Calculated properties

Task: estimate the r2SCAN result for Ti5PbC4 (space group P63/mmc).
Answer: crystal density 6.71 g/cm³, energy above the convex hull of competing phases 18 meV atom⁻¹, cohesive energy per atom 6.54 eV/atom and density of states at the Fermi energy 0.36 per eV per atom

Task: estimate the r2SCAN result for Ru2Ge3 (space group Pbcn, #60).
Answer: crystal density 9.19 g/cm³, energy above the convex hull of competing phases -85 meV atom⁻¹ and cohesive energy per atom 5.17 eV/atom
Experiment gives it a density of 9.23 g/cm³ (orthorhombic Ru2Ge3 type, X-ray density).

Q: What does r2SCAN give for LiPd3H4 (space group Pm-3m)?
A: The crystal density is 8.33 g/cm³, the energy above the convex hull of competing phases is 28 meV atom⁻¹, the cohesive energy per atom is 3.12 eV/atom and the density of states at the Fermi energy is 0.27 per eV per atom.

Task: estimate the r2SCAN+rVV10 result for Pt2Bi (space group P6_3/mmc, #194).
Answer: crystal density 17.64 g/cm³, energy above the convex hull of competing phases 241 meV atom⁻¹, cohesive energy per atom 4.87 eV/atom and density of states at the Fermi energy 0.44 per eV per atom

Task: estimate the r2SCAN+rVV10 result for Ta3Se7 (space group Pmmn, #59).
Answer: crystal density 8.17 g/cm³, energy above the convex hull of competing phases 43 meV atom⁻¹, cohesive energy per atom 5.22 eV/atom and density of states at the Fermi energy 0.29 per eV per atom

Task: estimate the r2SCAN+U result for CuAu2V3O12 (space group C2/c).
Answer: crystal density 4.83 g/cm³ and energy above the convex hull of competing phases 70 meV atom⁻¹

Q: What does r2SCAN give for Sr3MgSi2O8 (space group C2/c, #15)?
A: The crystal density is 4.37 g/cm³, the energy above the convex hull of competing phases is -7 meV atom⁻¹ and the cohesive energy per atom is 6.06 eV/atom.

Q: What does HSE06 give for Ca5Tc6O24 (space group C2)?
A: The crystal density is 4.05 g/cm³ and the energy above the convex hull of competing phases is 45 meV atom⁻¹.

Q: What does r2SCAN give for LaSF (space group P6_3/mmc, #194)?
A: The crystal density is 4.47 g/cm³, the energy above the convex hull of competing phases is 107 meV atom⁻¹ and the cohesive energy per atom is 5.94 eV/atom.
In the lab, LaSF (tetragonal PbFCl type, P4/nmm) shows a density of 5.581 g/cm³ (X-ray density).

Q: What does r2SCAN give for H3P7O9 (space group P-1, #2)?
A: The crystal density is 1.91 g/cm³ and the cohesive energy per atom is 4.40 eV/atom.

Q: What does r2SCAN give for CsCdAl2P3 (space group Ama2, #40)?
A: The crystal density is 3.82 g/cm³, the energy above the convex hull of competing phases is 19 meV atom⁻¹ and the cohesive energy per atom is 3.34 eV/atom.

Q: What does r2SCAN give for CrCoSi2 (space group P2_1, #4)?
A: The crystal density is 6.14 g/cm³, the energy above the convex hull of competing phases is 91 meV atom⁻¹, the cohesive energy per atom is 4.66 eV/atom and the density of states at the Fermi energy is 0.42 per eV per atom.

Task: estimate the r2SCAN result for CuIn2AsS2 (space group I-4m2, #119).
Answer: crystal density 5.08 g/cm³, energy above the convex hull of competing phases 34 meV atom⁻¹, cohesive energy per atom 3.43 eV/atom and density of states at the Fermi energy 0.00 per eV per atom

Q: What does r2SCAN give for NbMo3C3 (space group Pm-3m, #221)?
A: The crystal density is 8.53 g/cm³, the cohesive energy per atom is 6.75 eV/atom and the density of states at the Fermi energy is 0.43 per eV per atom.

Q: What does r2SCAN+rVV10 give for InGa7O11F2 (space group C2/m)?
A: The crystal density is 5.92 g/cm³ and the cohesive energy per atom is 4.86 eV/atom.

Q: What does r2SCAN give for NiPd2Si3 (space group Pnma, #62)?
A: The crystal density is 7.14 g/cm³, the energy above the convex hull of competing phases is 30 meV atom⁻¹, the cohesive energy per atom is 4.96 eV/atom and the density of states at the Fermi energy is 0.24 per eV per atom.

Q: What does r2SCAN give for cubic Ca2Ge?
A: The crystal density is 2.75 g/cm³, the energy above the convex hull of competing phases is -75 meV atom⁻¹ and the cohesive energy per atom is 3.41 eV/atom.

Task: estimate the r2SCAN+rVV10 result for Rb4K4Hg3CdTe4 (space group P4mm).
Answer: crystal density 4.90 g/cm³, energy above the convex hull of competing phases 69 meV atom⁻¹ and cohesive energy per atom 2.14 eV/atom

Q: What does r2SCAN give for CdCN2 (space group I-42d)?
A: The crystal density is 3.79 g/cm³, the energy above the convex hull of competing phases is 59 meV atom⁻¹ and the cohesive energy per atom is 4.53 eV/atom.

Task: estimate the r2SCAN+D4 result for Pa4SeS (space group P4/nmm).
Answer: crystal density 12.16 g/cm³, energy above the convex hull of competing phases 210 meV atom⁻¹ and density of states at the Fermi energy 1.78 per eV per atom

Q: What does r2SCAN give for RbSr3Nb8O16 (space group P2_1/m, #11)?
A: The crystal density is 5.76 g/cm³, the energy above the convex hull of competing phases is 2 meV atom⁻¹, the cohesive energy per atom is 6.49 eV/atom and the density of states at the Fermi energy is 0.08 per eV per atom.

Q: What does r2SCAN give for MgTa2C (space group P-3m1, #164)?
A: The crystal density is 10.53 g/cm³, the energy above the convex hull of competing phases is 90 meV atom⁻¹, the cohesive energy per atom is 6.74 eV/atom and the density of states at the Fermi energy is 0.29 per eV per atom.

Task: estimate the r2SCAN+U result for Na2CuV2O8 (space group P2_1, #4).
Answer: crystal density 3.29 g/cm³ and energy above the convex hull of competing phases 151 meV atom⁻¹

Task: estimate the HSE06 result for SrMn15S16 (space group R-3m).
Answer: crystal density 4.06 g/cm³ and energy above the convex hull of competing phases 66 meV atom⁻¹